First-principles data

r2SCAN+rVV10 run on a free-standing (101) film of 6 cation layers cut from polar orthorhombic (Pca21) Hf0.5Zr0.5O2, polar axis c, Hf and Zr in alternate planes, with 1 × (OH⁻ added on the positive face and H⁺ added on the negative face) per 37 Å² cell (remark: not checked against measurements; the bare film is only metastable; sensitive to the arrangement of H) finished: ΔIP vs. bare film (bulk VBM reference, mean of both surfaces) = -0.73 eV
HSE06 on r2SCAN+rVV10 geometries run on slab model of the orthorhombic Pca21 HfO2 (101) surface (free-standing, 8 cation layers), polar axis c, with 2 × (OH⁻ added on the positive face and H⁺ added on the negative face) per 36 Å² cell (remark: not checked against measurements; the bare film is only metastable; sensitive to the arrangement of H) finished: ΔIP vs. bare film (bulk VBM reference, mean of both surfaces) = -1.50 eV